Simulation summary

* A15 IrV3, neutral vanadium-on-Ir antisite defect, 32-site supercell, μ_V at the V-rich limit: PET-OMat-S (machine-learned potential) formation enthalpy -0.17 eV
* rock-salt rubidium chloride in Fm-3m, #225, point defect V_Cl^×, 32-site supercell, μ_Rb at the Rb-rich limit: PET-OMat-S (machine-learned potential) formation enthalpy 0.24 eV
* PbBaS2O8 in Pmc21, #26, point defect Pb_S^× (site 1 of 2), 24-atom cell, μ_i = μ_i(pure element): SCAN (remark: doubtful: it includes the strain energy of another functional's geometry) formation enthalpy 8.27 eV
* W3TaSe8 in Pmm2, #25, point defect V_W^× (site 3 of 3), 24-atom cell, μ_i = μ_i(pure element): PBE+D3(BJ) formation enthalpy 3.56 eV